Q: What does SevenNet-0 (machine-learned potential) give for NbO8Sc2Ta (I-4) (remark: doubtful: the cell and its end members may not have kept one structure)?
A: The energy of mixing from ScNbO4 and ScTaO4 in the I41/a structure is 0.145 meV/atom.